Calculated properties

- MoGaAs (space group I4mm), (100) surface, 8.2 Å film: PW91 D(E) averaged from about 0.2 eV below to about 0.2 eV above EF 0.623 states/eV per atom
- AlCdSi₂Sr (space group P3m1): DFT (PBE) D(E) averaged from about 0.2 eV below to about 0.2 eV above EF 0.408 states/eV per atom, Hill-averaged shear modulus GH 24.06 GPa, Young's modulus E in the Hill approximation 62.32 GPa, C11 87.97 GPa, C12 39.37 GPa, C13 30.67 GPa
- NiFe (space group P4mm), (110) surface, 3.5 Å film: DFT (PBE) D(E) averaged from about 0.2 eV below to about 0.2 eV above EF 1.179 states/eV per atom, spin polarisation of the electronic states near the Fermi level -63.06 %, largest single-site spin moment (m_max) 2.933 μB
- Pt5NiGe3Si (space group Amm2): DFT (PBE) D(E) averaged from about 0.2 eV below to about 0.2 eV above EF 0.409 states/eV per atom
- LuGa3 (space group Pm-3m): DFT (PBEsol) D(E) averaged from about 0.2 eV below to about 0.2 eV above EF 0.384 states/eV per atom
- HfN₂Ti (space group P4/mmm): DFT (PBE) D(E) averaged from about 0.2 eV below to about 0.2 eV above EF 0.416 states/eV per atom, ⟨vF⟩ 7.279 10⁵ m/s
- Pt2Pd3 (space group C2/m), (100) surface, 12.1 Å film: DFT (PBE) D(E) averaged from about 0.2 eV below to about 0.2 eV above EF 2.020 states/eV per atom
- B₂CoFe₃ (space group Fmm2), (110) face, 7.0 Å film: DFT (r2SCAN) D(E) averaged from about 0.2 eV below to about 0.2 eV above EF 0.549 states/eV per atom, spin polarisation of the electronic states near the Fermi level -36.05 %, largest single-site spin moment (m_max) 2.733 μB
- C54-Si₂Ti, (010) face, 4.1 Å film: revPBE D(E) averaged from about 0.2 eV below to about 0.2 eV above EF 0.750 states/eV per atom
- rock-salt HNi, (110) face, 15.8 Å film: revPBE (remark: doubtful) D(E) averaged from about 0.2 eV below to about 0.2 eV above EF 0.549 states/eV per atom
- C₃HfTa₂ (space group P3̄m1), (101̄0) face, 11.1 Å film: DFT (PBE) D(E) averaged from about 0.2 eV below to about 0.2 eV above EF 0.294 states/eV per atom
- IrO₂ (space group P4₂/mnm), (100) face, 4.5 Å film: DFT (PBE) D(E) averaged from about 0.2 eV below to about 0.2 eV above EF 0.931 states/eV per atom